Calculated properties

crystal, case, method, θ_max(C–Sn–Cl) [deg]
gaseous SnEt3Cl⁻, "doublet, anion of: chlorotriethyltin", ωB97X-D3(BJ), 164